First-principles data

Calculations on NbAg5 (P4/mmm) with r²SCAN yield a R at 589 nm of 70.77 %, a refractive index at a wavelength of 589 nm of 1.588, a k at 589 nm of 3.877, a refractive index at a wavelength of 193 nm of 1.090 and a k at 193 nm of 1.581. With r2SCAN+D3(BJ), we obtain for TiTa2S2Se4 (P3m1) a R at 589 nm of 25.79 %, a refractive index at a wavelength of 589 nm of 2.897, a k at 589 nm of 0.654, a refractive index at a wavelength of 193 nm of 1.823 and a k at 193 nm of 2.124. With GW (G0W0 from PBE), we obtain for Ca3Ga2O6 (I4/mmm) (uniaxial [100] strain of +2%) a R at 589 nm of 9.448 %, a refractive index at a wavelength of 589 nm of 1.887, a k at 589 nm of 0.000, a refractive index at a wavelength of 193 nm of 2.185 and a k at 193 nm of 0.239. With SCAN+rVV10, we obtain for AuCd2SnBi (P3m1) a R at 589 nm of 82.95 %, a refractive index at a wavelength of 589 nm of 1.374, a k at 589 nm of 5.159, a refractive index at a wavelength of 193 nm of 0.612 and a k at 193 nm of 1.726. Calculations on RbKNaAs (P63mc) (using the RbKNaSb cell parameters) with PBEsol yield a R at 589 nm of 34.05 %, a refractive index at a wavelength of 589 nm of 1.954, a k at 589 nm of 1.768, a refractive index at a wavelength of 193 nm of 0.946 and a k at 193 nm of 0.857. With r²SCAN, we obtain for NbAg (P4/mmm) a R at 589 nm of 60.98 %, a refractive index at a wavelength of 589 nm of 2.289, a k at 589 nm of 3.556, a refractive index at a wavelength of 193 nm of 1.303 and a k at 193 nm of 1.985. With PBEsol, we obtain for PtRu8 (I4/mmm) a R at 589 nm of 75.78 %, a refractive index at a wavelength of 589 nm of 3.467 and a refractive index at a wavelength of 193 nm of 0.752. Calculations on HgMnTe2 (P3m1) (on the lattice of HgZnTe2) with PBEsol yield a R at 589 nm of 36.22 %, a refractive index at a wavelength of 589 nm of 3.576, a k at 589 nm of 1.220, a refractive index at a wavelength of 193 nm of 1.554 and a k at 193 nm of 1.932.